Calculated properties

Pb₇C₃Ge₄ in R3m by PET-MAD-S 1.6 (machine-learned potential) -> shear modulus (Hill average) 23.76 GPa, Young's modulus (Hill average) 62.18 GPa, elastic constant C11 84.63 GPa, elastic constant C12 33.89 GPa, elastic constant C13 38.03 GPa, elastic constant C33 99.86 GPa
SrZrGaSb in Amm2 by SevenNet-0 (machine-learned potential) (remark: doubtful: it relaxed to a cell whose proportions differ from the given one's by over 8%) -> shear modulus (Hill average) 17.85 GPa, Young's modulus (Hill average) 48.51 GPa, Poisson's ratio (Hill average) 0.359, longitudinal speed of sound in a polycrystal 3.848 km/s, transverse speed of sound in a polycrystal 1.804 km/s, elastic Debye temperature 199.0 K
diamond-cubic Ge by GFN1-xTB (tight binding) -> shear modulus (Hill average) 32.80 GPa, Young's modulus (Hill average) 85.02 GPa, elastic constant C11 104.0 GPa, elastic constant C12 52.16 GPa, elastic constant C44 38.42 GPa, Poisson's ratio (Hill average) 0.296 [measured: shear modulus = 52 GPa (300 K), Young's modulus = 133 GPa (single crystal, 298 K, whisker, along its axis), C11 = 129 GPa (diamond), C12 = 48.23 GPa (single crystal, 298 K), C44 = 67 GPa (cubic, single crystal, 298 K, adiabatic), Poisson's ratio = 0.278 (cubic)]
Ga4PN3 in P-43m by GFN1-xTB (tight binding) -> shear modulus (Hill average) 44.58 GPa, Young's modulus (Hill average) 113.8 GPa, elastic constant C11 127.5 GPa, elastic constant C12 63.85 GPa, elastic constant C44 55.88 GPa, Poisson's ratio (Hill average) 0.277
Sn₃S₄Se₂ in P3m1 by PET-MAD-S 1.6+D3(BJ) (machine-learned potential) -> shear modulus (Hill average) 21.59 GPa, Young's modulus (Hill average) 54.72 GPa, energy relative to the P-3m1 order with 17% unlike pairs 3.022 meV/atom, Poisson's ratio (Hill average) 0.267
NaAuO in Cmme by PBEsol -> shear modulus (Hill average) 6.49 GPa, Young's modulus (Hill average) 18.62 GPa, Poisson's ratio (Hill average) 0.435, longitudinal speed of sound in a polycrystal 2.817 km/s, transverse speed of sound in a polycrystal 0.958 km/s
FePdNi₂ in R3m by MACE-MPA-0 (machine-learned potential) -> shear modulus (Hill average) 79.03 GPa, Young's modulus (Hill average) 207.4 GPa, elastic constant C11 299.3 GPa, elastic constant C12 132.9 GPa, elastic constant C13 111.1 GPa, elastic constant C33 351.5 GPa
Zr₅HfCN₅ in P3m1 by PET-OMAD-S (machine-learned potential) -> shear modulus (Hill average) 140.8 GPa, Young's modulus (Hill average) 352.4 GPa, elastic constant C11 415.7 GPa, elastic constant C12 130.1 GPa, elastic constant C13 165.1 GPa, elastic constant C33 375.4 GPa
wurtzite CdTe in P6₃mc by MACE-MPA-0+D3(BJ) (machine-learned potential) -> shear modulus (Hill average) 10.26 GPa, Young's modulus (Hill average) 28.24 GPa, elastic constant C11 52.58 GPa, elastic constant C12 35.34 GPa, elastic constant C13 25.44 GPa, elastic constant C33 65.14 GPa [measured: CdTe (F-43m): shear modulus = 14.2 GPa; CdTe (zincblende, F-43m): Young's modulus = 37 GPa]
In₈N₇As in Fmm2 by GFN1-xTB (tight binding) -> shear modulus (Hill average) 26.15 GPa, Young's modulus (Hill average) 69.94 GPa, Poisson's ratio (Hill average) 0.337, Vickers hardness (empirical estimate) 3.949 GPa, longitudinal speed of sound in a polycrystal 4.137 km/s, transverse speed of sound in a polycrystal 2.050 km/s
Ga₃AlP₄ in P4̄m2 by PBEsol -> shear modulus (Hill average) 51.18 GPa, Young's modulus (Hill average) 127.9 GPa, elastic constant C11 162.9 GPa, elastic constant C12 31.47 GPa, elastic constant C13 61.52 GPa
RbLi6BiO6 in R-3m by MACE-MPA-0 (machine-learned potential) -> shear modulus (Hill average) 52.74 GPa, Young's modulus (Hill average) 132.2 GPa, elastic constant C11 159.6 GPa, elastic constant C12 61.87 GPa, elastic constant C13 42.22 GPa, elastic constant C33 191.3 GPa